PBEsol predicts that AlW₄Mo₅ in P4/mmm, tetragonal has a calculated E_gap of 0.00 eV.
PBEsol gives Fe₃Pd₄ in R3, rhombohedral an average volume per atom of 13.5 Å3/atom.
LDA gives BaSrPb₂Se₄ in P2/m, monoclinic a formation energy per atom of -1.28 eV/atom.
HSE06 gives Ti₅Mo₃ in P4/mmm, tetragonal (-2.25% axial strain in the [001] direction) a N(E) within ~0.2 eV of EF of 0.922 states/eV per atom.
SCAN gives K₃BP₂ in C2/c, monoclinic a calculated direct gap Eg,dir of 2.209 eV.
HSE06 predicts that CaScSb₂ in I4/mmm, tetragonal (biaxial ε∥ = +2.4%, (001) plane) has an average volume per atom of 29.5 Å3/atom.
HSE12s predicts that In₅GaP₃Sb₃ in P3m1, trigonal has a calculated E_gap of 0.00 eV.
SevenNet-l3i5 (machine-learned potential) gives Fe3Co3Ni in I4mm (+1.2% biaxial strain in the (110) plane) (remark: doubtful: it relaxed to a cell whose proportions differ from the given one's by over 8%) an E_strained − E_unstrained of 3.396 meV/atom and a mean in-plane stress (negative in compression) of 3.871 GPa.
LDA gives MgCoSn2 in Cmcm a N(E) within ~0.2 eV of EF of 0.399 states/eV per atom.
SG4 gives PbSnSTe in I-4m2, tetragonal an average volume per atom of 28.4 Å3/atom.
HSE06 gives CdHg₃Zn₃Te₇ in R3m, rhombohedral a calculated direct gap Eg,dir of 0.757 eV.
PET-OMat-S (machine-learned potential) predicts that HgZn3S4 in R3m has a G_VRH of 27.88 GPa, an aggregate Young's modulus Y (VRH) of 72.82 GPa, a c11 of 102.2 GPa, a c12 of 40.74 GPa, a c13 of 38.98 GPa and a c33 of 122.2 GPa.
r²SCAN predicts that Sr₂CoSbO₆ in I4/m, tetragonal (lattice fixed to that of Sr₂CoBiO₆) has a total magnetic moment per atom of 0.40 μB per atom.
HSE06 predicts that Sc₂O₃ in Pbca, orthorhombic (biaxial ε∥ = +2.4%, (100) plane) (remark: doubtful) has a mh* (harmonic average over directions) of 1.323 m_e.
DD-r2SCANH predicts that C6H4BBrO2 in C2/c has a calculated E_gap of 6.46 eV.
r2SCAN+D4 gives C₃Te₂ in Cmce, orthorhombic (4 GPa) a calculated E_gap of 0.00 eV.
TM predicts that Hf2Pt2Co2ZnGa in P-4m2 (+0.75% uniaxial strain along [110]) has a total magnetic moment per atom of 0.37 μB per atom.
vdW-DF2 gives PtGe₆S₂Se₅ in C2/m, monoclinic (remark: doubtful: it includes the strain energy of another functional's geometry) a formation energy per atom of -0.11 eV/atom.
r²SCAN predicts that Sc2Mn2Ga2C in C2/m has a shortest Mn nearest-neighbour distance of 1.831 Å and a longest Mn–neighbour distance in the first coordination sphere of 1.831 Å.
SevenNet-0 (machine-learned potential) gives AlGa3P2As2 in Cm (at 2 GPa) an average volume per atom of 21.6 Å3/atom.
SevenNet-l3i5+D3(BJ) (machine-learned potential) predicts that C₈H₂₀AsLiO₄ in C2/c, monoclinic (6 GPa) (remark: without LO-TO splitting) has a highest-frequency Γ mode without LO–TO splitting of 3200 cm^-1.
optB88-vdW predicts that Ni2ZrSnO6 in R3 (spins alternating (0001) planes) (remark: doubtful: it includes the strain energy of another functional's geometry) has a ΔE relative to the ferromagnetic (FM) start of -59.15 meV per Ni atom.
WC predicts that CaO in Pm-3m has a mh* (harmonic average over directions) of 0.717 m_e.
MACE-MPA-0 (machine-learned potential) gives Ta4RhIn in I422 (remark: doubtful: the cell is unstable against strain in DFT) a compression modulus of 208 GPa.
r²SCAN predicts that MnCu4Hg5 in P4/mmm (-1.2% biaxial strain in the (001) plane) has a total magnetic moment per atom of 0.41 μB per atom.
PBEsol predicts that MnFe₄Pt₃ in Pm, monoclinic has an average volume per atom of 12.6 Å3/atom.
r²SCAN gives VMnFeIn in F-43m, cubic (remark: doubtful) a total magnetic moment per atom of 1.13 μB per atom.
AM05 gives Pd2Si in P-62m a N(E) within ~0.2 eV of EF of 0.210 states/eV per atom.
r2SCAN+D3(BJ) predicts that C6H12O2 in P-1 (remark: doubtful) has a conduction-band effective mass of 4.19 m_e.
HSE06 gives CoCu2In4 in R-3m a N(E) within ~0.2 eV of EF of 0.309 states/eV per atom, a spin polarization ratio near the Fermi energy of 13.75 % and a max. atomic spin moment ms of 1.895 Bohr magnetons.
r²SCAN predicts that Mn₂Rh₃Ge in P-3m1, trigonal (6 GPa) has a N(E) within ~0.2 eV of EF of 0.242 states/eV per atom, a spin polarization ratio near the Fermi energy of 61.84 %, a max. atomic spin moment ms of 3.894 Bohr magnetons and a mL (most magnetic element) of 0.014 Bohr magnetons.
r2SCAN+rVV10 gives C₆N₄ in P2₁/c, monoclinic (4 GPa) a calculated direct gap Eg,dir of 2.032 eV.